compound	system	functional	remark	result
α-cristobalite SiO2(101) with 4.9 single silanols per nm²	reaction O-Co(C5H5)* + H2O → O-Co(OH)* + CpH (co-reactant's ligand exchange; following O-H* + CoCp2 → O-Co(C5H5)* + CpH; the grafted Co is bonded to one O and one OH of the surface), 1.63 nm² cell	transition-state theory on r²SCAN+rVV10	this method missed its lab check on barriers; a spin crossing wasn't calculated; its electronic state is in doubt; the products lie above the transition state; the reference surface isn't in its lowest form; the reference surface relaxed to a lower form	log10 k (s⁻¹) for barrier crossing from the adsorbed state, 100 °C -0.3; log10 k (s⁻¹) for barrier crossing from the adsorbed state, 200 °C 2.6; log10 k (s⁻¹) for barrier crossing from the adsorbed state, 300 °C 4.4; log10 k (s⁻¹) for barrier crossing from the adsorbed state, 400 °C 5.8
H/Si(001)-(2×1), H-covered everywhere but the reaction site	reaction F* + H* → HF(g) (recombinative desorption) at neighbouring atoms of two dimers in one row (Ge-F and Ge-H), cell cross-section 2.36 nm² parallel to the surface	transition-state theory on rev-vdW-DF2//r²SCAN+rVV10	r2SCAN+rVV10 missed its lab check on barriers; a state with two lone dangling bonds may have a lower, spin-polarized form; the products lie above the transition state	log10 of the rate constant in s⁻¹ at 400 °C 1.3; log10 of the rate constant in s⁻¹ at 600 °C 4.0; log10 of the rate constant in s⁻¹ at 800 °C 5.7; log10 of the rate constant in s⁻¹ at 1000 °C 6.9
Cl-terminated Si(001)-(2×1) under +1.5% in-plane strain	reaction SiCl2(g) + Cl* → SiCl3* (insertion in a surface bond) at a surface Si atom, cell cross-section 2.44 nm² parallel to the surface	transition-state theory on ωB97M-V//r²SCAN+rVV10	not checked against measurements	log10 k (s⁻¹) for barrier crossing from the adsorbed state, 800 °C 9.2